1. Ti4GeSi3 in No. 11, interstitial phosphorus atom (P_i): DFT (r2SCAN) binding energy of one added P atom -2.66 eV, volume that one added P atom takes up 16.4 Å³, change of the cell's net moment with one P atom added 0.00 μB
2. Mg2C3 in No. 12, interstitial phosphorus atom (P_i): DFT (r2SCAN) binding energy of one added P atom -3.83 eV, volume that one added P atom takes up 33.1 Å³, change of the cell's net moment with one P atom added 1 μB
3. Ti4C3N in No. 221, interstitial phosphorus atom (P_i): DFT (r2SCAN) (remark: sensitive to the k-mesh) binding energy of one added P atom -5.68 eV
4. Ni3Co4 in No. 176, interstitial phosphorus atom (P_i): DFT (r2SCAN) binding energy of one added P atom -1.80 eV, volume that one added P atom takes up 19.0 Å³, change of the cell's net moment with one P atom added -0.79 μB
5. BeCdTe2 in No. 33, interstitial phosphorus atom (P_i): r²SCAN+rVV10 binding energy of one added P atom -2.61 eV, volume that one added P atom takes up 29.2 Å³, change of the cell's net moment with one P atom added 1 μB
6. Mo5B3 in I4/mcm, interstitial P: DFT (r2SCAN) (remark: with one B atom pushed out of its site, with the framework broken) binding energy of one added P atom -2.79 eV
7. D03 WTa3, interstitial phosphorus atom (P_i): DFT (r2SCAN) binding energy of one added P atom -0.97 eV, volume that one added P atom takes up 19.7 Å³, change of the cell's net moment with one P atom added 0.00 μB
8. Ni9GaB8 in Cmcm, interstitial P: DFT (r2SCAN) (remark: with one B atom pushed out of its site, with the framework broken) binding energy of one added P atom -1.85 eV
9. La2MgRuO6 in R-3, interstitial P: DFT (r2SCAN) (remark: with the framework broken) binding energy of one added P atom -1.63 eV
10. Fe5Ge in No. 164, interstitial phosphorus atom (P_i): DFT (r2SCAN) (remark: with the framework broken) binding energy of one added P atom -2.19 eV
11. C49-TiSi2, interstitial phosphorus atom (P_i): DFT (r2SCAN) (remark: with the framework broken) binding energy of one added P atom -4.52 eV
12. HgMgSeS in No. 160, interstitial phosphorus atom (P_i): r²SCAN+rVV10 binding energy of one added P atom -2.31 eV, volume that one added P atom takes up 21.2 Å³, change of the cell's net moment with one P atom added 1 μB